## TaTi<sub>3</sub>C<sub>2</sub>Si<sub>2</sub> (Pmm2, #25)
DFT (r2SCAN) results
cell length a: 3.031 Å
lattice constant b: 5.696 Å
unit cell dimension c: 6.412 Å
ρ: 6.071 g/cm^3
average nearest-neighbor distance ⟨d<sub>NN</sub>⟩: 2.286 Å

## MgWSe<sub>4</sub> (P2/c, #13)
DFT (r2SCAN) results
remark: doubtful: it includes the strain energy of another functional's geometry
ΔE<sub>f</sub>: -0.5 eV atom⁻¹

## indium antimonide (InSb) (R3m, #160), on the lattice of BiSb
DFT (r2SCAN) results
DOS near E<sub>F</sub> (about ±0.2 eV): 0.726 states/eV per atom
Fermi velocity averaged over the Fermi surface: 8.340 10⁵ m/s

## M-fergusonite lutetium niobate, +2% uniaxial strain along [010], other dimensions held
hybrid DFT (HSE06) results
remark: doubtful
average electron effective mass: 1.36 m_e

## C<sub>4</sub>H<sub>10</sub>Te (P1, #1)
HSE06+D3(BJ) results
average electron effective mass: 0.76 m_e

## Fe<sub>2</sub>MnPd (Fm-3m, #225), at 15 GPa
MS-PBEl results
average volume per atom: 12 Å3/atom

## WSSe (P3m1, #156), -0.75% biaxial strain in the (0001) plane
HSE06+D3 results
average electron effective mass: 0.38 m_e

## Ge<sub>3</sub>Si<sub>7</sub> (Cm, #8), on the lattice of Sn3Si7
DFT (r2SCAN) results
theoretical minimum direct band gap: 1.216 eV